r2SCAN+rVV10 gives Mo_i in cadmium telluride a shortest Mo–Te separation, defect charge +3 of 3.04 angstrom, a shortest Mo–Te separation, defect charge +2 of 2.99 angstrom and a shortest Mo–Te separation, defect charge +1 of 2.88 angstrom.